First-principles data

r2SCAN+rVV10 gives the Rh cluster of 2 atoms on the hydroxylated α-Al<sub>2</sub>O<sub>3</sub>(0001) surface, with 15.3 bridging OH per nm² (energetically best mounded or standing shape) a r<sub>min</sub>(Rh-Rh) within the cluster of 2.22 angstrom, a shortest adsorbate–O(surface) distance of 2.14 angstrom, a cluster charge by Bader (QTAIM) partitioning of -0.04 e, a net spin magnetisation of the cluster by Hirshfeld partitioning of 4.0 μ_B and an E<sub>adh</sub> (vs. isolated cluster at its as-adsorbed geometry, positive if bound) of 1.54 eV.
r2SCAN+rVV10 predicts that Rh_5 cluster on the clean α-MoO<sub>3</sub>(010) surface (lowest-energy flat-lying configuration) has a r<sub>min</sub>(Rh-Rh) within the cluster of 2.54 angstrom, a shortest adsorbate–O(surface) distance of 1.93 angstrom, a cluster charge by Bader (QTAIM) partitioning of 2.47 e, a net spin magnetisation of the cluster by Hirshfeld partitioning of 2.7 μ_B and an E<sub>adh</sub> (vs. isolated cluster at its as-adsorbed geometry, positive if bound) of 9.29 eV.
r2SCAN+rVV10 predicts that a 2-atom Rh cluster on α-cristobalite SiO2(101) with 2.4 OSiMe3 and 2.4 OH per nm² (lowest heaped or upright form) (remark: an atom lies within the surface) has a r<sub>min</sub>(Rh-Rh) within the cluster of 2.21 angstrom, a shortest adsorbate–O(surface) distance of 2.32 angstrom, a cluster charge by Bader (QTAIM) partitioning of 0.12 e, a net spin magnetisation of the cluster by Hirshfeld partitioning of 3.9 μ_B and an E<sub>adh</sub> (vs. isolated cluster at its as-adsorbed geometry, positive if bound) of 1.20 eV.
r2SCAN+rVV10 predicts that Rh ad-cluster of 2 atoms on W(110) (lowest-energy flat-lying configuration) has a r<sub>min</sub>(Rh-Rh) within the cluster of 2.86 angstrom, a shortest adsorbate–W(surface) distance of 2.42 angstrom, a cluster charge by Bader (QTAIM) partitioning of -1.27 e, a net spin magnetisation of the cluster by Hirshfeld partitioning of 0.0 μ_B and an E<sub>adh</sub> (vs. isolated cluster at its as-adsorbed geometry, positive if bound) of 11.07 eV.
r2SCAN+rVV10 predicts that a 2-atom Rh cluster on the bare TiN(100) surface (energetically best mounded or standing shape) has a r<sub>min</sub>(Rh-Rh) within the cluster of 2.37 angstrom, a shortest adsorbate–N(surface) distance of 1.97 angstrom, a cluster charge by Bader (QTAIM) partitioning of -0.65 e, a net spin magnetisation of the cluster by Hirshfeld partitioning of 2.2 μ_B and an E<sub>adh</sub> (vs. isolated cluster at its as-adsorbed geometry, positive if bound) of 4.00 eV.
r2SCAN+rVV10 gives Rh ad-cluster of 4 atoms on Cu(111) (lowest-energy flat-lying configuration) a r<sub>min</sub>(Rh-Rh) within the cluster of 2.45 angstrom, a shortest adsorbate–Cu(surface) distance of 2.48 angstrom, a cluster charge by Bader (QTAIM) partitioning of -0.39 e, a net spin magnetisation of the cluster by Hirshfeld partitioning of 4.8 μ_B and an E<sub>adh</sub> (vs. isolated cluster at its as-adsorbed geometry, positive if bound) of 9.13 eV.
r2SCAN+rVV10 gives a 4-atom Rh cluster on monolayer MoS2 (lowest heaped or upright form) a r<sub>min</sub>(Rh-Rh) within the cluster of 2.55 angstrom, a shortest adsorbate–S(surface) distance of 2.18 angstrom, a cluster charge by Bader (QTAIM) partitioning of 0.51 e, a net spin magnetisation of the cluster by Hirshfeld partitioning of 3.2 μ_B and an E<sub>adh</sub> (vs. isolated cluster at its as-adsorbed geometry, positive if bound) of 6.11 eV.
DFT (PBEsol) predicts that a 2-atom Rh cluster on the bare RuAl(110) surface (lowest-energy flat-lying configuration) has a r<sub>min</sub>(Rh-Rh) within the cluster of 2.59 angstrom, a shortest adsorbate–Al(surface) distance of 2.39 angstrom, a cluster charge by Bader (QTAIM) partitioning of -1.51 e, a net spin magnetisation of the cluster by Hirshfeld partitioning of 0.0 μ_B and an E<sub>adh</sub> (vs. isolated cluster at its as-adsorbed geometry, positive if bound) of 8.85 eV.